Within DFT-PBEsol, rutile-type TiO2 with 2 substitutional Gd on the Ti sublattice and 1 vacancy on the O sublattice per 16-formula-unit cell (lowest-energy configuration found, relaxed to zero stress, space group P1, ideal rutile axes with a ≤ b, single domain at 0 K and constant strain) (remark: the same calculation in r2SCAN+rVV10 missed its lab check; the rutile cell is partly reconstructed; the rutile cell can't hold a distortion that may lower it; the cell is polar, so this may be a frozen ferroelectric's response; undoped rutile TiO2 comes out much too soft) is found to have an orientationally averaged static dielectric constant of 81.5, an a-axis static dielectric constant of 70.2, a static permittivity ε_b of 58.8 and a c-axis static κ of 116. Within r²SCAN+rVV10, Sn-alloyed polar Pca2₁ Hf0.5Zr0.5O2 with Sn on 18.8% of cation sites (cell and ions relaxed to zero stress, single Hf13Zr13Sn6O64 SQS cell) is found to have a direction-averaged clamped-strain static permittivity of 23.2, an ε_11^S (static, a = long axis) of 18.8, an ε_22^S (static) of 24.1 and an ε_33^S (static, polar axis c) of 26.6.